Computed values

| formula | system | functional | remark | result |
|---|---|---|---|---|
| clean AlN(000-1)-(2×2) with Al adatoms | reaction NH3(g) → NH2* + H* (dissociative adsorption; NH2 goes to the Al adatom and H to the N rest atom) at an adatom and the nearest rest atom (bare Al and bare N), 1.00 nm² cell | transition-state theory on rev-vdW-DF2//r²SCAN+rVV10 | r2SCAN+rVV10 missed its lab check on barriers | log10 k (s⁻¹) for barrier crossing from the adsorbed state, 1100 °C 11.0; log10 k (s⁻¹) for barrier crossing from the adsorbed state, 1350 °C 11.1; log10 k (s⁻¹) for barrier crossing from the adsorbed state, 1600 °C 11.2 |
| amorphous In-Ga-Zn-O (In:Ga:Zn = 4:1:1) | O atom (bonded to 3 In and 1 Ga; 2.73 Å from the defect) at an O vacancy (charge 0; the missing O was bonded to 3 In and 1 Ga; nearest metals Ga at 1.5 Å, In at 1.8 Å, In at 2.3 Å, In at 2.8 Å and In at 3.8 Å) | r2SCAN | not checked against measurements; a learned potential made the glass; with the core hole its sign may differ | initial-state ΔBE(O 1s) vs. the O mean in the defect-free film 0.50 eV; defect-induced initial-state shift in the O 1s binding energy of the same atom -0.10 eV |
| amorphous oxide of In and Zn in the atomic ratio 1:5 | Zn atom (bonded to 4 O; 3.65 Å from the defect) at an O vacancy holding two H (charge 0; as two H on metals; the missing O was bonded to 3 In; nearest metals In at 2.0 Å, In at 2.3 Å, In at 2.8 Å, Zn at 3.5 Å and Zn at 3.6 Å) | LAK on r²SCAN geometries | such values missed their lab check; a learned potential made the glass | ⁶⁷Zn NMR quadrupolar coupling parameter C_Q 25.5 MHz |
| thermal ALD of Ni2Si on the Ni-terminated (100) face of δ-Ni2Si (b axis shortest, c axis longest) with Ni(CO)4 in the first half-cycle and SiH4 in the second | doses: 10 Pa for 2 s then 100 Pa for 10 s, with 5 s purges | a mean-field microkinetic model on r²SCAN+rVV10//rev-vdW-DF2 (worse than guessing on published processes) | this model missed its lab check; growth from the precursor alone may be false; the model has no sink for the precursor's carbon, so any that stays limits growth; saturation is unsure, as dense layers rebuild the surface; unlimited, CVD-like growth from an endless supply of gas, off the film's composition, with solid C favoured | net per-cycle Ni growth at 400 °C 160000 atoms/nm²; net per-cycle Si growth at 400 °C 310000 atoms/nm² |